Computed values

PET-OMat-S (machine-learned potential) gives CsLuSe₂ in P3̄m1, no. 164 a volume of 32.1 Å³/atom.
r2SCAN gives AuGa₂AlSb₄ in C2/m, no. 12 a volume of 24.0 Å³/atom.
PBEsol predicts that LiMgTeI in P3m1, no. 156 has a volume of 29.8 Å³/atom.
SG4 predicts that Rh2Cu3 in R-3m has a volume of 12.4 Å³/atom.
PBEsol predicts that Sr₂Rh₃Mg in R3̄m, no. 166 has a volume of 19.5 Å³/atom.
MACE-MPA-0 (machine-learned potential) gives HfTi₂Ag₂NiAl₃ in Amm2, no. 38 a volume of 16.4 Å³/atom.
MS-B86bl gives Pb₃HgSe₄ in P4/mmm, no. 123 a volume of 28.2 Å³/atom.
HSE06 predicts that AgCu₂SbTe₄ in I4̄2m, no. 121 (under biaxial strain of -0.75% in the (110) plane) has a volume of 29.5 Å³/atom.
MEAM (force field) gives TiAlN₂ in P4/mmm, no. 123 a volume of 9.2 Å³/atom.
PET-OMat-S (machine-learned potential) gives Sn₂V₂CGe₃ in Pmm2, no. 25 a volume of 21.8 Å³/atom.
HSE06 gives AgAl₂B₆ in P6/mmm, no. 191 a volume of 9.1 Å³/atom.
PBEsol+SOC gives Li₂Na₂SeTe in P4mm, no. 99 a volume of 23.5 Å³/atom.